Calculated properties

bare Cu(111) slab, reaction HfI4 → HfI3* + I* at a full inhibitor layer of 3-hexyne (bound by hexyne → C6H9* + ½ H2; 2.7 per nm²), 1.48 nm² periodic slab, gas held at 10 Pa
functional: transition-state theory on optB88-vdW//r2SCAN+rVV10
remark: not checked against measurements; the inhibitors move aside, over an unknown barrier; with estimated vibrations
Arrhenius activation energy at 250 °C, relative to the adsorbed state: 0.33 eV
log k (base 10, k in s⁻¹) for the surface reaction from the adsorbed state at 250 °C: 10.0
log10 of the reverse rate constant in s⁻¹ at 250 °C: 11.5
log10 of the site-normalised forward rate (s⁻¹) at 250 °C, reverse step neglected: 3.9

amorphous SiO2 with 4.1 OH per nm², reaction O-H* + Ru(chd)(CO)3 → O-Ru(CO)3(chd·H)* (Ru(chd)(CO)3 = tricarbonyl(1,3-cyclohexadiene)ruthenium), 1.45 nm² cell, gas at 10 Pa
functional: transition-state theory on r2SCAN+rVV10
remark: this method missed its lab check on sticking probabilities; an approximate top, which may be no true saddle; one patch of a glass that a learned potential made; the slab has a lower form
Arrhenius activation energy at 250 °C, relative to the adsorbed state: 0.77 eV
log10 of the attempt frequency for reaction from the adsorbed state in s⁻¹ at 250 °C: 13.4
log k (base 10, k in s⁻¹) for the surface reaction from the adsorbed state at 250 °C: 6.0
log10 of the reverse rate constant in s⁻¹ at 250 °C: 8.9
log10 of the site-normalised forward rate (s⁻¹) at 250 °C, reverse step neglected: -0.7

a-HfO2 (6.7 OH/nm²), reaction O-H* + HfCl4 → O-HfCl3* + HCl at a full inhibitor layer of bis(dimethylamino)dimethylsilane (bound by SiMe2(NMe2)2 + H* → SiC4H12N* + C2H7N; 1.7 per nm²), less one molecule per cell,, 1.19 nm² periodic slab, gas held at 10 Pa
functional: transition-state theory on ωB97M-V//r2SCAN+rVV10
remark: not checked against measurements; from a constrained structure, not a true saddle; one patch of a glass that a learned potential made; the true top may be higher; with estimated vibrations
Arrhenius activation energy at 250 °C, relative to the adsorbed state: 1.00 eV
log k (base 10, k in s⁻¹) for the surface reaction from the adsorbed state at 250 °C: 3.5
log10 of the probability of reaction per gas-surface collision at 250 °C: 0.0

bare Ru(0001) slab, reaction HfCl4 → HfCl3* + Cl* at a full inhibitor layer of trimethylamine (bound by NMe3 → C3H8N* + ½ H2; 3.2 per nm²), less one molecule per cell,, 1.57 nm² periodic slab, gas held at 10 Pa
functional: transition-state theory on optB88-vdW//r2SCAN+rVV10
remark: not checked against measurements; with estimated vibrations
Arrhenius activation energy at 250 °C, relative to the adsorbed state: 0.47 eV
log k (base 10, k in s⁻¹) for the surface reaction from the adsorbed state at 250 °C: 8.6
log10 of the reverse rate constant in s⁻¹ at 250 °C: 10.0
log10 of the site-normalised forward rate (s⁻¹) at 250 °C, reverse step neglected: 4.1

amorphous Si3N4 with 4.3 NH2 and 4.3 NH per nm², reaction [C2H2N3]* + MoCl5 → Cl* + [C2H2N3]MoCl4 at a full inhibitor layer of 1,2,4-triazole (bound by triazole + NH2* → C2H2N3* + NH3; 3.4 per nm²), 1.16 nm² cell, gas at 10 Pa
functional: transition-state theory on rev-vdW-DF2//r2SCAN+rVV10
remark: not checked against measurements; from a constrained structure, not a true saddle; its edge-sharing tetrahedra may be unusually reactive; one patch of a glass that a learned potential made; the slab has a lower form; with estimated vibrations
Arrhenius activation energy at 400 °C, relative to the adsorbed state: 2.44 eV
log k (base 10, k in s⁻¹) for the surface reaction from the adsorbed state at 400 °C: -5.1
log10 of the reverse rate constant in s⁻¹ at 400 °C: 1.8
log10 of the probability of reaction per gas-surface collision at 400 °C: -14.1

bare TiN(100) slab, reaction [C5H7O2]* + Zr(NMe2)4 → NMe2* + [C5H7O2]Zr(NMe2)3* (Zr(NMe2)4 = tetrakis(dimethylamido)zirconium) at a full inhibitor layer of acetylacetone (enol) (bound by Hacac → C5H7O2* + ½ H2; 3.4 per nm²), 1.78 nm² periodic slab, gas held at 10 Pa
functional: transition-state theory on rev-vdW-DF2//r2SCAN+rVV10
remark: not checked against measurements; from a constrained structure, not a true saddle; its electronic state is in doubt; with estimated vibrations
Arrhenius activation energy at 250 °C, relative to the adsorbed state: 4.16 eV
log k (base 10, k in s⁻¹) for the surface reaction from the adsorbed state at 250 °C: -32.6

a-Al2O3 (7.2 OH/nm²), reaction [C8H17S]* + MoO2Cl2 → Cl* + [C8H17S]MoO2Cl at a full inhibitor layer of 1-octanethiol (bound by OctSH + OH* → C8H17S* + H2O; 4.5 per nm²), 1.11 nm² periodic slab, gas held at 10 Pa
functional: transition-state theory on HSE06-D3(BJ)//r2SCAN+rVV10
remark: not checked against measurements; from a constrained structure, not a true saddle; one patch of a glass that a learned potential made; the slab has a lower form; the top may be a constrained point on the way into the layer; with estimated vibrations
Arrhenius activation energy at 400 °C, relative to the adsorbed state: 0.23 eV
log k (base 10, k in s⁻¹) for the surface reaction from the adsorbed state at 400 °C: 10.5
log10 of the reverse rate constant in s⁻¹ at 400 °C: 6.2
log10 of the probability of reaction per gas-surface collision at 400 °C: -3.7

bare W(110) slab, reaction HfCl4 → HfCl3* + Cl* at a full inhibitor layer of (dimethylamino)dimethyl(octyl)silane (bound by SiMe2(nOct)(NMe2) → SiC11H26N* + CH3*; 1.3 per nm²), 1.48 nm² periodic slab, gas held at 10 Pa
functional: transition-state theory on optB88-vdW//r2SCAN+rVV10
remark: not checked against measurements; from a constrained structure, not a true saddle; the top may be a constrained point on the way into the layer; with estimated vibrations
Arrhenius activation energy at 250 °C, relative to the adsorbed state: 0.64 eV
log k (base 10, k in s⁻¹) for the surface reaction from the adsorbed state at 250 °C: 5.9
log10 of the reverse rate constant in s⁻¹ at 250 °C: 0.8
log10 of the site-normalised forward rate (s⁻¹) at 250 °C, reverse step neglected: -0.3

a-TiO2 (4.1 OH/nm²), reaction O-H* + Si(nPr)(OMe)3 → O-Si(nPr)(OMe)2* + MeOH (Si(nPr)(OMe)3 = trimethoxy(propyl)silane), 1.46 nm² periodic slab, gas held at 10 Pa
functional: transition-state theory on ωB97M-V//r2SCAN+rVV10
remark: r2SCAN+rVV10 missed its lab check on sticking probabilities; one patch of a glass that a learned potential made; the saddle covers only part of the step; the saddle may be that of another motion; with estimated vibrations
Arrhenius activation energy at 250 °C, relative to the adsorbed state: 0.56 eV
log k (base 10, k in s⁻¹) for the surface reaction from the adsorbed state at 250 °C: 5.4
log10 of the reverse rate constant in s⁻¹ at 250 °C: 12.4
log10 of the probability of reaction per gas-surface collision at 250 °C: -2.3

bare Mo(110) slab, reaction RuCp2 → C10H9Ru* + H* (by C-H scission; RuCp2 = bis(cyclopentadienyl)ruthenium), 1.12 nm² periodic slab, gas held at 10 Pa
functional: transition-state theory on r2SCAN+rVV10
remark: this method missed its lab check on sticking probabilities; crowded by its periodic images; the adsorbed molecule has a nearly broken bond
Arrhenius activation energy at 250 °C, relative to the adsorbed state: 0.49 eV
log10 of the attempt frequency for reaction from the adsorbed state in s⁻¹ at 250 °C: 12.4
log k (base 10, k in s⁻¹) for the surface reaction from the adsorbed state at 250 °C: 7.7

Si(100)-(2×1), with one H on each dimer atom, reaction EtOH → OEt* + H* (by O-H scission, opening one of the surface's Si-Si bonds; EtOH = ethanol), 1.18 nm² cell, gas at 10 Pa
functional: transition-state theory on rev-vdW-DF2//r2SCAN+rVV10
remark: this method missed its lab check on sticking probabilities
Arrhenius activation energy at 250 °C, relative to the adsorbed state: 1.04 eV
log k (base 10, k in s⁻¹) for the surface reaction from the adsorbed state at 250 °C: 1.6
log10 of the reverse rate constant in s⁻¹ at 250 °C: -3.7
log10 of the probability of reaction per gas-surface collision at 250 °C: -11.9